AuAlGa in F-43m, No. 216; PBEsol; volume: 18.2 Å³/atom